We ran r²SCAN+rVV10 on an Al_Hf + V_O complex at the (010)-plane 180° domain wall in Pca2₁ orthorhombic HfO₂ (DW with no tetragonal-mode reversal or polar-layer shift, charge state +1, complex at (0, 0, 0) and (0.25, -0.25, -0.25) of the nonpolar parent, 3-coordinate O site, 53 Å² of DW per complex) and found that its min. Al bond length (most stable DW site) is 1.83 Å, its Al Bader charge at the energetically favoured wall site is 2.58 e, its shortest Al bond length in the preferred domain is 1.82 Å and its Bader charge of Al in its preferred domain is 2.58 e.